Calculated properties

Pt4Ni4GeSi7 [Pm], -3.6% biaxial strain in the (001) plane; PBE; lattice constant a: 7.701 Å; lattice constant b: 3.390 Å; lattice constant c: 8.260 Å; density: 9.924 g/cm³; mean distance to the nearest neighbour: 2.337 Å; shortest distance from Ge to its first shell of neighbours: 2.362 Å
Cr2Te3 [R-3], +0.5% biaxial strain in the (11-20) plane; PBEsol; lattice constant a: 6.787 Å; lattice constant c: 18.01 Å; density: 6.780 g/cm³; mean distance to the nearest neighbour: 2.685 Å; shortest distance from Cr to its first shell of neighbours: 2.679 Å; longest distance from Cr to its first shell of neighbours: 3.078 Å; vs lab value: unstrained Cr2Te3 (P-31c): density 7 g/cm³
rhombohedral yttrium orthocobaltite [R-3c]; LDA; lattice constant a: 5.287 Å; lattice constant c: 12.00 Å; density: 6.718 g/cm³; mean distance to the nearest neighbour: 1.942 Å
tetragonal Sr2TiRuO6 [P4/mmm], +1.6% isotropic strain within the (001) plane; PBEsol; lattice constant a: 3.946 Å; lattice constant c: 7.768 Å; density: 5.768 g/cm³; mean distance to the nearest neighbour: 2.109 Å; shortest distance from O to its first shell of neighbours: 1.913 Å; longest distance from O to its first shell of neighbours: 1.973 Å
monoclinic NbReGe2Si2 [Cm], -0.5% isotropic strain within the (001) plane; PBEsol; lattice constant a: 8.675 Å; lattice constant b: 3.236 Å; lattice constant c: 6.573 Å; density: 9.323 g/cm³; mean distance to the nearest neighbour: 2.633 Å; shortest distance from Ge to its first shell of neighbours: 2.638 Å
tetragonal Ba2CaWS6 [I4/m], -2% isotropic strain within the (001) plane; PBEsol; lattice constant a: 6.741 Å; lattice constant c: 10.40 Å; density: 4.858 g/cm³; mean distance to the nearest neighbour: 2.539 Å; shortest distance from S to its first shell of neighbours: 2.337 Å; longest distance from S to its first shell of neighbours: 2.431 Å
trigonal ordered In0.625Al0.375N [P3m1]; PBE; lattice constant a: 3.399 Å; lattice constant c: 22.34 Å; density: 5.701 g/cm³; mean distance to the nearest neighbour: 2.017 Å
In8Te4Se3S, sheet; PBEsol; lattice constant a: 8.251 Å; mean distance to the nearest neighbour: 2.704 Å; height between the outermost atoms: 5.470 Å; shortest distance from In to its first shell of neighbours: 2.572 Å; longest distance from In to its first shell of neighbours: 2.803 Å